Formula & Space group & System & Method & Remark & Result \\
\hline
Al6Se5Te & C2/m & - & r2SCAN+rVV10 & doubtful: it includes the strain energy of another functional's geometry & alloy formation enthalpy from the Fm-3m parent compounds AlTe and AlSe 9.367 meV per atom \\
Mo2V3 & I4/mmm & - & HSE12+SOC & - & calculated energy band gap 0.0 eV \\
S3SeSnTi & Cm & - & r2SCAN+rVV10 & - & calculated energy band gap 0.0 eV \\
AcInTe2 & P21/m & - & r²SCAN & - & total (electronic + ionic) dielectric constant 27 \\
AsB3InN3 & P3m1 & - & PET-OMAD-S (machine-learned potential) & - & lowest q = 0 optical phonon frequency ν_opt (minus sign if imaginary) 10.43 cm^-1 \\
Re5Ga & Cmmm & +1.5% biaxial strain in the (100) plane & GGA-PBEsol & without LO-TO splitting & highest-frequency Γ mode without LO–TO splitting 204 cm^-1 \\
Fe2MoNi & P4/mmm & external pressure of 2.5 GPa & r²SCAN & doubtful & average DOS within approximately ±0.2 eV of the Fermi level 0.674 states/eV per atom; ⟨v_F⟩ 3.306 10⁵ m/s; spin polarisation near the Fermi level -7.47 %; maximum site-projected spin moment 1.910 Bohr magnetons \\
Ag2Hf2NbO10P & C2 & - & BLYP & - & ΔH_f -2.5 eV per atom \\